Calculated properties

With B3LYP-D4/C-PCM, we obtain for the second transition state in the aqueous cleavage of the Si-Ge bond of Si(OH)2F-GeH3 (a cluster model of SiGe) by water (3 further explicit waters, in pure water, associative path; at this point: Si-Ge breaks) a Si-Ge distance (bond to the leaving group) of 3.162 Å and a magnitude of the imaginary frequency of 74 cm-1.